calcium scandate (CaSc2O4) (Fd-3m, no. 227) by DFT-r2SCAN => mass-specific isochoric heat capacity at 298 K 0.700 kJ/(kg K)
Ba2CoReO6 (Fm-3m, no. 225) by r2SCAN+U (remark: may be too low, without LO-TO splitting) => ω_max 767 cm⁻¹
fresnoite-type K2V3O8 by r2SCAN+U => convex hull distance ΔE_hull 0.0 meV/atom, density ρ 2.87 g/cm^3
Tl(NH3)2Cl (C2/c, no. 15) by r2SCAN+rVV10 => average Tl vibrational frequency ωav 43 cm⁻¹, average N vibrational frequency ωav 491 cm⁻¹, average H vibrational frequency ωav 1668 cm⁻¹, average Cl vibrational frequency ωav 112 cm⁻¹
NaDyNiWO6 (P21, no. 4) by r2SCAN+U and HSE06 => elastic modulus c11 243 GPa, elastic modulus c12 115 GPa, elastic modulus c13 99.1 GPa, elastic modulus c22 249 GPa, elastic modulus c23 104 GPa, elastic modulus c33 243 GPa
γ-calcium orthogermanate by DFT-r2SCAN => phonon-induced slope of Eg(T) at 300 K without thermal expansion -0.82 meV/K, fixed-lattice el-ph contribution to ΔEg(ZPR) -565 meV, electron-phonon renormalization of the band gap at 300 K (fixed lattice) -694 meV
HP-bismuth oxide by DFT-r2SCAN (remark: signs depend on the cell's orientation) => piezo constant e11 0.52 C/m², piezo constant e15 -0.95 C/m², piezo constant e31 -0.82 C/m², piezo constant e33 1.44 C/m²
elpasolite K2NaYF6 by DFT-r2SCAN (remark: has imaginary modes; without LO-TO splitting) => top zone-centre optical mode 519 cm⁻¹
YRhF6 (R-3), at 600 K by DFT-r2SCAN => ω at 50% κph accumulation 43 cm⁻¹, ω at 90% κph accumulation 193 cm⁻¹
GaAl2N3 (Cm) by DFT-r2SCAN => elastic modulus c46 7.4 GPa
tetragonal CsAuBr3 perovskite (I4/mmm, no. 139), electrons as charge carriers by r2SCAN + spin-orbit coupling (remark: The undoped crystal's own electrons and holes change the coefficient by 10 μV/K or more up to 10¹⁹ per cm³ at 600 K and up to 10¹⁹ at 900 K, and the second set's often at heavier doping and lower temperature too. Those values hang on the gap, and on giving electrons and holes the same relaxation time. r2SCAN usually makes a gap too narrow. HSE06 gives these bands a gap of 0.72 eV) => 300 K Seebeck coefficient when doped to 1e+18 carriers per cubic centimeter -494 μV K⁻¹, 300 K Seebeck coefficient when doped to 1e+19 carriers per cubic centimeter -296 μV K⁻¹, 300 K Seebeck coefficient when doped to 1e+20 carriers per cubic centimeter -107 μV K⁻¹, 300 K Seebeck coefficient when doped to 1e+21 carriers per cubic centimeter -16 μV K⁻¹
Ba2CoInO5 (P21, no. 4) by r2SCAN+U => mass-specific isochoric heat capacity at 298 K 0.361 kJ/(kg K)
Gd2Ge2O7 (C2/m) by r2SCAN and HSE06 => total (electronic + ionic) dielectric constant 13.8
Y3BiO3 (C2/m), at 300 K by DFT-r2SCAN => a-axis lattice thermal conductivity of a single 100 nm grain 1.5 W m⁻¹ K⁻¹, lattice thermal conductivity along the b axis within a single 100 nm grain 2.0 W m⁻¹ K⁻¹, lattice thermal conductivity along the c axis within a single 100 nm grain 1.2 W m⁻¹ K⁻¹
calcium hydrogen difluoride (Ca(HF2)2) (Fddd, no. 70) by DFT-r2SCAN => phonon free energy at 50 K 103 meV/atom, phonon free energy at 100 K 101 meV/atom, phonon free energy at 200 K 91 meV/atom, phonon free energy at 298 K 75 meV/atom, phonon free energy at 600 K -6 meV/atom, phonon free energy at 1000 K -162 meV/atom
chalcopyrite silver aluminum selenide, hole carriers by PBEsol on HSE06 bands + spin-orbit coupling (remark: Along at least one direction, the mobility isn't converged) => 300 K effective density of states of the band 4.2 ×10¹⁹ per cm³, modeled Seebeck coefficient at a carrier concentration of 1 × 10¹⁸ cm⁻³ and 300 K 480 μV K⁻¹, modelled peak thermoelectric power factor at 300 K 6.3 μW/(cm K²), high-frequency dielectric constant ε∞ 5.90, static dielectric constant ε0 8.4, maximum phonon energy 48 meV
spinel CdSc2S4, hole carriers by r2SCAN + spin-orbit coupling => 300 K Seebeck coefficient when doped to 1e+18 carriers per cubic centimeter 563 μV K⁻¹, 300 K Seebeck coefficient when doped to 1e+19 carriers per cubic centimeter 367 μV K⁻¹, 300 K Seebeck coefficient when doped to 1e+20 carriers per cubic centimeter 188 μV K⁻¹, 300 K Seebeck coefficient when doped to 1e+21 carriers per cubic centimeter 65 μV K⁻¹
BiGeTe3 (P-31m), at 300 K by r2SCAN+rVV10 => median group velocity vg of the heat carriers in the direction of maximum thermal conductivity 1.1 km/s, median heat-carrier lifetime in the most thermally conductive direction 26 ps
Ca3CoRhO6 (P-1) by r2SCAN+U => root mean square displacement (RMSD) of Ca along the crystallographic a axis at 298 K 0.078 Å, root-mean-square displacement of calcium atoms along b at 298 K 0.080 Å, rms thermal displacement of Ca atoms parallel to c at 298 K 0.080 Å, root mean square displacement (RMSD) of Co along the crystallographic a axis at 298 K 0.098 Å, root-mean-square displacement of cobalt atoms along b at 298 K 0.095 Å, rms thermal displacement of Co atoms parallel to c at 298 K 0.097 Å
SrLa2O4 (Fd-3m) by DFT-r2SCAN => average volume per atom 19.6 Å³ per atom
Bi3InSn2Se8 (C2/m, no. 12), at a temperature of 300 K by r2SCAN+rVV10 => lattice thermal conductivity along the a axis 0.88 W m⁻¹ K⁻¹, lattice thermal conductivity κl in the b direction 1.6 W m⁻¹ K⁻¹, lattice thermal conductivity along [001] 0.65 W m⁻¹ K⁻¹
C5H5N2NaO4 (P-1), holes by r2SCAN + spin-orbit coupling => 600 K Seebeck coefficient when doped to 1e+18 carriers per cubic centimeter 714 μV K⁻¹, 600 K Seebeck coefficient when doped to 1e+19 carriers per cubic centimeter 515 μV K⁻¹, 600 K Seebeck coefficient when doped to 1e+20 carriers per cubic centimeter 317 μV K⁻¹, 600 K Seebeck coefficient when doped to 1e+21 carriers per cubic centimeter 128 μV K⁻¹
Ba2La2NiTe2O12 (R-3, no. 148), at a temperature of 300 K by r2SCAN+U => a-axis lattice thermal conductivity of a single 100 nm grain 2.2 W m⁻¹ K⁻¹, lattice thermal conductivity along the b axis within a single 100 nm grain 2.2 W m⁻¹ K⁻¹, lattice thermal conductivity along the c axis within a single 100 nm grain 1.8 W m⁻¹ K⁻¹
AlGeS (R-3m, no. 166) by r2SCAN+rVV10 => averaged Al self-IFC 158 N/m, averaged Ge self-IFC 230 N/m, averaged S self-IFC 124 N/m